crystal	symmetry	case	functional	result
TaIrSi (110) surface	Pnma, #62	9.7-Å-thick slab	v2-sregTM	density of states within about 0.2 eV of the Fermi energy 0.575 states/eV per atom
GeSi2	Pmna	(001) surface, 11.0 Å film, hydrogen-capped	sX-LDA	calculated smallest direct gap 1.199 eV
Zr2Ti3VC6	P4/mmm, #123	-	r2SCAN	length of lattice vector a 3.159 Å; lattice parameter c 13.24 Å
Na2H4InO4Cl	P4/nmm, #129	-	r2SCAN	heat of formation -1.47 eV/atom